Q: What does HSE give for CuMgBeAlS4 (Pc, #7)?
A: The theoretical bandgap is 4.12 eV.